First-principles data

MgO4Os (P2/c, monoclinic) by MACE-MPA-0 (machine-learned potential) → Debye temperature from elastic wave velocities 413.0 K
Cs2GeCl2Br2 (I4/mmm) by mBEEF → mean atomic volume 38 Å³/atom
Hf2Se3TaTe3 (P3m1, trigonal), -4.5% isotropic strain within the (0001) plane by optB88-vdW → strain energy per atom 44.87 meV per atom, avg. in-plane stress (+ = tension) -6.120 GPa
Al2In3P2Sb3 (R3m, rhombohedral), keeping the In3Al2As2Sb3 lattice by SCAN → calculated E_gap 0.0 eV
Eu2HfP4Zr (P2/m, monoclinic) by PBEsol+U (remark: not the ground state) → density of states within about 0.2 eV of the Fermi energy 0.231 states/eV per atom, DOS spin polarization near E_F 33.99 %, largest local spin magnetic moment μ_spin 6.634 Bohr magnetons
LiNbO6Sc2 (R3, rhombohedral) by vdW-DF2 (remark: doubtful) → average electron effective mass 2.45 m_e
Al2NiTi (P4/mmm, tetragonal) by r2SCAN → basal-plane ρλ 13.15 10⁻¹⁶ Ω m², product of resistivity and electron mean free path along the c direction 13.90 10⁻¹⁶ Ω m²
Cs2F5Mo (P4/mmm, tetragonal) by vdW-DF2 (remark: not the ground state) → enthalpy of formation -2.9 eV/atom
SSeW (C2/m, monoclinic) by LDA (remark: doubtful: it includes the strain energy of another functional's geometry) → enthalpy of formation -0.5 eV/atom
LuScAl4S8 (C2/m) by PBEsol → density 3.588 g/cm3, average nearest-neighbor distance 2.362 Å, unit-cell parameter a 12.58 Å, b 7.307 Å, unit cell dimension c 7.146 Å, lattice angle β of the conventional cell 124.6 degrees
BBaO3 (P1, triclinic) by PBEsol → softest optical mode frequency at q = 0 (negative if unstable) 51.94 1/cm, direction-averaged optical dielectric constant 2.987, long-wavelength refractive index n_∞ averaged over polarisation directions 1.728
Be2MgSSe2 (Cc, monoclinic) by r2SCAN → direction-averaged optical dielectric constant 4.946, long-wavelength refractive index n_∞ averaged over polarisation directions 2.224